r²SCAN run on YNiAl4 (space group Cmcm), (112) surface, ending in Al over Ni finished: work function Φ = 4.2 eV
r²SCAN run on LaPtSn3 (space group Cmmm), (010) surface, ending in 2 Sn over Pt finished: work function Φ = 5.0 eV